Compound	Space group	System	Functional	Result
Ba2IrAl	R3m	-	HSE06 hybrid DFT	density of states within about 0.4 eV of the Fermi level 0.786 states/eV per atom
AgRhF4	Cmmm	-	r2SCAN+rVV10	lattice constant a 7.441 Å; lattice constant b 7.481 Å; lattice constant c 3.102 Å
zinc-blende BeS	F-43m	Ru substituting for Be, 1 in 27	r2SCAN meta-GGA	lattice constant a 4.891 Å; mean distance from the doped site to its 4 nearest neighbours 2.289 Å; change in volume per atom 1.363 %
Ti2Ge	P63/mmc	-	DFT (PBEsol)	volume 15.2 Å³/atom
Ag<sub>2</sub>Ca<sub>2</sub>LaTe<sub>6</sub>Y	C2/m, No. 12	-	r2SCAN meta-GGA	transverse speed of sound in a polycrystal 1.791 km/s; elastic Debye temperature 189.3 K
Al<sub>3</sub>CuNiPt	P3m1, No. 156	neutral vacancy on the Pt sublattice, 36-atom cell	HSE06 hybrid DFT	density of states within about 0.4 eV of the Fermi level 0.204 states/eV per atom
Fe3PtN	R-3m	P substituting for N, 1 in 7	r2SCAN+rVV10	substitution energy 2.30 eV
Al<sub>11</sub>Ti<sub>4</sub>Zn	P4mm, No. 99	substitutional Ga impurity at the Al site (site 6 of 7), 4.55% Ga	r2SCAN meta-GGA	density of states within about 0.4 eV of the Fermi level 0.344 states/eV per atom